DFT results

With LDA (VWN), we obtain for Ta2MoWC2 [P3m1] a density of states within about 0.2 eV of the Fermi energy of 0.383 states/eV per atom.